DFT results

Measurements on SrMoO3 (cubic perovskite, Pm-3m) find a shear modulus of 70 GPa and a density of 6.127 g/cm³ (theoretical density). With r2SCAN+U, we obtain for strontium molybdenum trioxide (SrMoO₃) (P2₁/m, no. 11) a rigidity modulus of 75.9 GPa, an elastic modulus (E) of 199 GPa, a transverse contraction ratio of 0.31, a ρ of 5.99 g/cm^3, an inverse volume compressibility of 176 GPa and a universal anisotropy index A^U of 0.30.